kesterite Ag2ZnSiSe4, -1% [100] uniaxial strain by MACE-MPA-0 (machine-learned potential) -> energy relative to the unstrained structure 0.249 meV/atom, uniaxial stress σ (positive in tension) -0.317 GPa
Hg2Zn2SeTe3 (Pm), (001) biaxial strain, ε = +2% by Stillinger-Weber (force field) -> energy relative to the unstrained structure 6.037 meV/atom, mean in-plane normal stress in the tension-positive convention 1.642 GPa